First-principles data

1. BiZnK (P$\bar{6}$m2, #187), (0001) face: RPBE surface energy 0.24 J/m^2
2. Ca8Y7Bi8AlSe32 (Cm): r2SCAN meta-GGA formation energy -1.51 eV/atom
3. Fe$_5$B$_6$ (Cmmm, #65), (131) face, spin polarisation off: r2SCAN meta-GGA vacuum work function 5.27 eV
4. Dy$_2$O$_2$CN$_2$ (P$\bar{3}$m1, #164): DD-r2SCANH (remark: 4f levels left out) calculated energy gap 6.17 eV
5. GaNi$_2$S$_3$ (Pnma, #62), (010) face: r2SCAN meta-GGA surface energy 0.54 J/m^2
6. Ti2Ni21B6 (Fm-3m), (111) surface, no spin: r2SCAN meta-GGA surface energy 2.48 J/m^2
7. VAuP$_2$Se$_6$ (P1, #1): HSE06 hybrid DFT calculated energy gap 1.42 eV
8. HfMg$_2$O$_4$ (P4$_1$22, #91): HSE06 hybrid DFT volume 11.7 Å³/atom
9. Ta2Mo3Si (P63/mmc), (10-12) surface: r2SCAN+rVV10 surface energy 3.14 J/m^2
10. Hf2TiO6 (Pbcn), (010) surface: r2SCAN meta-GGA surface energy 1.31 J/m^2
11. AuGe$_2$Si$_{21}$O$_{48}$ (C2, #5): r2SCAN meta-GGA ρ 3.00 g/cm^3, decomposition energy ΔE$_d$ (compound minus competing phases) 65 meV/atom, E$_{coh}$ 6.15 eV/atom
12. VSr$_2$N$_3$ (C2/c, #15): HSE06 hybrid DFT calculated energy gap 2.53 eV
13. Sr4IrO6 (R-3c), (12-32) surface: r2SCAN meta-GGA surface energy 1.13 J/m^2
14. CuYSe$_2$ (P2$_1$/c, #14): r2SCAN meta-GGA ρ 6.09 g/cm^3, decomposition energy ΔE$_d$ (compound minus competing phases) 15 meV/atom, E$_{coh}$ 4.69 eV/atom; vs experiment: CuYSe2 (trigonal, P-3): density = 5.57 g/cm³ (X-ray)
15. InZnAsTe (Pmn2$_1$, #31): HSE06 hybrid DFT calculated energy gap 1.23 eV
16. TaGa$_3$Hg$_8$Cu$_4$S$_{16}$ (I$\bar{4}$, #82): r2SCAN meta-GGA bulk elastic modulus 64 GPa